Calculated properties

Compound	Space group	Method	Result	measured
LiMoO3	Cc	r2SCAN+U	ρ 4.90 g/cc; energy relative to competing phases 91 meV per atom	-
NbSI2	C2	r2SCAN+D4	ρ 4.88 g/cc; energy relative to competing phases 132 meV per atom	-
TiTa4Fe6Sb5	P1	r2SCAN	ρ 10.77 g/cc; energy relative to competing phases 82 meV per atom; energy of cohesion 4.96 eV per atom	-
CdAs2Cl2	R-3m	r2SCAN+D4	ρ 4.31 g/cc; energy relative to competing phases 28 meV per atom	-
YTiRuO6	P2_1/c	r2SCAN	ρ 5.41 g/cc; energy relative to competing phases 7 meV per atom; energy of cohesion 6.23 eV per atom	-
Os2Ir3	R-3m	revTPSS	ρ 22.75 g/cc; DOS at E_F 0.79 per eV per atom	-
Ca2V2O7	P-1	r2SCAN+U	ρ 3.01 g/cc	-
CaCu2O3	Cmmm	r2SCAN+U	ρ 5.01 g/cc	-
SnGeSi2	Pna2_1	r2SCAN	ρ 4.29 g/cc; energy relative to competing phases 73 meV per atom; energy of cohesion 4.05 eV per atom	-
PbScS3	R-3	r2SCAN	ρ 4.40 g/cc; energy relative to competing phases 154 meV per atom; energy of cohesion 4.36 eV per atom	-
FeN	P6_3mc	r2SCAN	ρ 5.24 g/cc; energy relative to competing phases 27 meV per atom; energy of cohesion 4.85 eV per atom	-
W2SeS3	P-6m2	r2SCAN+D4	ρ 7.87 g/cc; energy relative to competing phases 16 meV per atom	-
TaSe2	R-3m	rev-vdW-DF2	ρ 8.42 g/cc; energy relative to competing phases 27 meV per atom; DOS at E_F 0.56 per eV per atom	density 8.593 g/cm³ (CdCl2 type, powder, X-ray density)
ScZrTc2	Fm-3m	PBEsol	ρ 8.23 g/cc; energy relative to competing phases 92 meV per atom; DOS at E_F 0.97 per eV per atom	-
Mg6Se7	P-3m1	r2SCAN+rVV10	ρ 4.22 g/cc; energy relative to competing phases 48 meV per atom; energy of cohesion 3.61 eV per atom	-
kesterite Ag2ZnSnTe4	-	r2SCAN+rVV10	ρ 5.98 g/cc; energy relative to competing phases 18 meV per atom; energy of cohesion 2.92 eV per atom	-
AlMoF6	P2_1/c	r2SCAN+U+rVV10	ρ 4.03 g/cc; energy relative to competing phases 7 meV per atom	-
NaLaFe6Pd2Sb24	R-3	PBEsol	ρ 7.94 g/cc; energy relative to competing phases -19 meV per atom	-
La2AuGe3	Imm2	r2SCAN	ρ 8.02 g/cc; energy relative to competing phases 11 meV per atom; energy of cohesion 4.70 eV per atom; DOS at E_F 0.55 per eV per atom	-
LaCuO3	Ibca	r2SCAN+U	ρ 5.91 g/cc; energy relative to competing phases 44 meV per atom	-
AlS	P2/m	r2SCAN	ρ 2.07 g/cc; energy of cohesion 4.27 eV per atom	-
Li2CuTiO4	C2/m	r2SCAN+U	ρ 4.02 g/cc; energy relative to competing phases 65 meV per atom	-
CsSr2LaNi8P8	P4/nmm	PBEsol	ρ 5.70 g/cc; energy relative to competing phases 30 meV per atom; DOS at E_F 0.60 per eV per atom	-
MnFe3Co4	Im-3m	r2SCAN	ρ 8.27 g/cc; energy relative to competing phases -2 meV per atom; energy of cohesion 4.74 eV per atom; DOS at E_F 0.17 per eV per atom	-
Sc8O7	Fm-3m	r2SCAN	ρ 4.43 g/cc; energy relative to competing phases 78 meV per atom; energy of cohesion 6.40 eV per atom; DOS at E_F 0.68 per eV per atom	-
LuSc2Se6	P-3m1	r2SCAN+rVV10	ρ 5.25 g/cc; energy relative to competing phases 196 meV per atom; energy of cohesion 4.73 eV per atom; DOS at E_F 0.27 per eV per atom	-
MgAlPS	R3m	r2SCAN	ρ 2.21 g/cc; energy relative to competing phases 64 meV per atom; energy of cohesion 4.06 eV per atom	-
NbSiO4	I41/amd	r2SCAN	ρ 4.80 g/cc; energy relative to competing phases 101 meV per atom; energy of cohesion 6.55 eV per atom	-
HfBi	Pnma	r2SCAN	ρ 12.42 g/cc; energy relative to competing phases 65 meV per atom; energy of cohesion 4.51 eV per atom; DOS at E_F 0.76 per eV per atom	-
CuPd4O5	Cccm	r2SCAN+U	ρ 7.79 g/cc; DOS at E_F 0.066 per eV per atom	-
BeSnN2	I-42d	r2SCAN+rVV10	ρ 5.91 g/cc; energy of cohesion 4.74 eV per atom	-
LiRu2O4	Fd-3m	r2SCAN	ρ 6.12 g/cc; energy relative to competing phases 39 meV per atom; energy of cohesion 4.98 eV per atom	-